Simulation summary

Formula, Symmetry, Case, Functional, Remark, Result
SiC, P63mc, "Al on Si's site at the quadruple Shockley stacking fault (4,4) on (0001), 4H polytype, Zhdanov numbers counted towards the Si face, charge -1", HSE06 on r2SCAN geometries (VASP), not checked against measurements; uncertain by about 0.01 eV from the potential step across the fault, "segregation energy (on the site nearest the fault plane, negative if bound, from the bulk's hexagonal site, from the side of the polar fault on which the guest's energy is lower) 0.130 eV"
molybdenum, "Im3̄m, #229", Mo vacancy at the top of the slip by 1/2[1-11] on (110), PBEsol on r2SCAN geometries, not checked against measurements, "segregation energy (on the site nearest the fault plane, negative if bound) -0.672 eV"
Ru, P63/mmc, Zn on Ru's site at the I2 stacking fault on (0001), RPBE on r2SCAN geometries, not checked against measurements; the reference site may not be converged, "segregation energy (on the site nearest the fault plane, negative if bound) -0.445 eV"
N in place of one Co atom 0.1 Å below the Co/Si-terminated CoSi(100) surface, -, N relaxes off the site, BEEF-vdW on rescaled rev-vdW-DF2 geometries, the same calculation in rev-vdW-DF2 missed its lab check on pure metals, "segregation energy (from the like site 4.3 Å deep, negative if this site is favored) -2.95 eV"
W, Im-3m, Re on W's site at the top of the slip by 1/2[1-11] on (110), RPBE on r2SCAN geometries, not checked against measurements, "segregation energy (on the site nearest the fault plane, negative if bound) -0.227 eV"
iridium, "Fm3̄m, #225", Re on Ir's site at the coherent twin boundary on (111), PBEsol on r2SCAN geometries, not checked against measurements; the reference site may not be converged, "segregation energy (on the site nearest the fault plane, negative if bound) -0.083 eV"
indium monoarsenide, "F4̄3m, #216", "Sb on As's site at the intrinsic stacking fault on (111), in the q = 0 charge state", HSE06 on r2SCAN geometries (VASP), not checked against measurements, "segregation energy (on the site nearest the fault plane, negative if bound) -0.005 eV"
Si, Fd-3m, "Al on Si's site at the extrinsic stacking fault on (111), charge -1", r2SCAN (VASP), not checked against measurements, "segregation energy (on the site nearest the fault plane, negative if bound) -0.024 eV; segregation energy (on the lowest site near the fault, negative if bound) -0.029 eV"